Computed values

When C<sub>2</sub>H<sub>4</sub> on non-crystalline Si<sub>3</sub>N<sub>4</sub> with surface densities of 4.3 NH<sub>2</sub> and 4.3 NH per nm² (coverage 0.86 per nm², reacted: 1 of its C on 1 Si, 1 of its C on 1 N, inserted into a surface bond, and in the surface 1 Si-N bond opened) is calculated with RPBE-D3//r2SCAN+rVV10 (remark: not checked against measurements; one small patch, and a learned potential made the glass; the surface is metastable, as it has a lower form; other products may be lower), the reactive chemisorption energy, gas-phase reference (negative = exothermic) is -0.35 eV.